Simulation summary

Ag3VO4 (R3m) / r²SCAN / formation energy: -1.21 eV/atom